Calculated properties

Calculations on perovskite BaTiO3 with 1 Zn for Ti and 2 La for Ba in 8 formula units (lowest arrangement found, stress-free, space group Cm, pseudocubic axes a ≤ b ≤ c, single domain at 0 K and fixed strain) with DFT (LDA) (remark: the same calculation in r2SCAN+rVV10 missed its lab check; a very soft mode makes the permittivity uncertain along one axis; the cell is polar, so this may be a frozen ferroelectric's response) yield a lowest principal static permittivity of 53.0, a middle principal static permittivity of 77.5 and a highest principal static permittivity of 560. Calculations on TiO₂ in the rutile structure with Ti partially replaced by In and V (1 and 1, respectively, in 16 formula units) (energetically preferred among the configurations studied, no residual stress, space group No. 8 (Cm), a ≤ b (ideal rutile host axes), monodomain at 0 K with strain held fixed) with DFT (LDA) (remark: the same calculation in r2SCAN+rVV10 missed its lab check; the cell is polar, so this may be a frozen ferroelectric's response; undoped rutile TiO2 comes out much too soft) yield a lowest principal static permittivity of 124, a middle principal static permittivity of 131 and a highest principal static permittivity of 208. Calculations on a perovskite (CaTiO₃)_8 cell with 1 H inserted interstitially and Sc occupying 1 of the Ti positions (lowest-energy configuration found, zero stress, space group P1, pseudocubic axes a ≤ b ≤ c, single-domain response at 0 K and constant strain) with r2SCAN+rVV10 with PBEsol's Born charges and ε∞ (remark: this method missed its lab check; the cell is polar, so this may be a frozen ferroelectric's response; r2SCAN+rVV10 overestimates undoped CaTiO3's permittivity) yield a lowest principal static permittivity of 55.0, a middle principal static permittivity of 92.2 and a highest principal static permittivity of 155. Calculations on anatase TiO2 with 4 P for Ti and 1 Ti vacancy in 16 formula units (lowest arrangement found, stress-free, space group P1, the ideal anatase cell's axes a ≤ b, single domain at 0 K and fixed strain) with DFT-PBEsol (remark: the same calculation in r2SCAN+rVV10 missed its lab check) yield a lowest principal static permittivity of 14.3, a middle principal static permittivity of 17.7 and a highest principal static permittivity of 35.2. Calculations on La-doped rutile TiO₂ with 2 La replacing Ti and 2 interstitial Li per 8 formula units (lowest-energy arrangement identified, unstressed, P1, a ≤ b in the ideal rutile setting, single-domain constant-strain response at 0 K) with r2SCAN+rVV10 with PBEsol's Born charges and ε∞ (remark: this method missed its lab check; the rutile cell is partly reconstructed; another form of the cell is lower in this method; undoped rutile TiO2 comes out much too soft) yield a lowest principal static permittivity of 16.8, a middle principal static permittivity of 19.5 and a highest principal static permittivity of 28.0. Calculations on perovskite SrHfO3 with 1 La for Sr and 1 K for Sr in 8 formula units (lowest arrangement found, stress-free, space group Pm, pseudocubic axes a ≤ b ≤ c, single domain at 0 K and fixed strain) with DFT-PBEsol (remark: the same calculation in r2SCAN+rVV10 missed its lab check) yield a lowest principal static permittivity of 26.8, a middle principal static permittivity of 29.9 and a highest principal static permittivity of 31.9. Calculations on perovskite BaZrO3 with 1 Mg for Zr and 1 W for Zr in 8 formula units (lowest arrangement found, stress-free, space group C2/m, pseudocubic axes a ≤ b ≤ c, single domain at 0 K and fixed strain) with DFT-PBEsol (remark: the same calculation in r2SCAN+rVV10 missed its lab check) yield a lowest principal static permittivity of 50.8, a middle principal static permittivity of 119 and a highest principal static permittivity of 141. Calculations on rock-salt ZnO with 1 Be for Zn in 16 formula units (stress-free, space group R3m, pseudocubic axes a ≤ b ≤ c, single domain at 0 K and fixed strain) with DFT (LDA) (remark: the same calculation in r2SCAN+rVV10 missed its lab check) yield a lowest principal static permittivity of 23.0, a middle principal static permittivity of 24.0 and a highest principal static permittivity of 24.0. Calculations on (B_Mg)_2(V_Mg)_1 in rock-salt MgO, 16-f.u. cell (lowest arrangement found, stress-free, space group Fmm2, pseudocubic axes a ≤ b ≤ c, single domain at 0 K and fixed strain) with DFT-PBEsol (remark: the same calculation in r2SCAN+rVV10 missed its lab check; r2SCAN+rVV10 misses the rise in permittivity seen in real (Be,Mg)O films) yield a lowest principal static permittivity of 8.68, a middle principal static permittivity of 9.17 and a highest principal static permittivity of 12.3. Calculations on SrZrO₃ (perovskite, 8 f.u.) with Ta-for-Zr substitution (×2) and Sr vacancy (×1) (lowest-energy configuration found, zero stress, space group P1, pseudocubic axes a ≤ b ≤ c, single-domain response at 0 K and constant strain) with DFT (LDA) (remark: the same calculation in r2SCAN+rVV10 missed its lab check; the cell is polar, so this may be a frozen ferroelectric's response) yield a lowest principal static permittivity of 34.3, a middle principal static permittivity of 40.6 and a highest principal static permittivity of 41.4. With DFT-PBEsol, we obtain for a perovskite cell of 8 SrTiO₃ units with co-substitution of 4 Sr by Bi and 4 Ti by Sc (one SQS, stress-free, space group Cc, pseudocubic axes a ≤ b ≤ c, single domain at 0 K and fixed strain) (remark: the same calculation in r2SCAN+rVV10 missed its lab check; the cell is polar, so this may be a frozen ferroelectric's response; omits the quantum motion that keeps real SrTiO3 non-polar) a lowest principal static permittivity of 29.0, a middle principal static permittivity of 42.5 and a highest principal static permittivity of 61.3.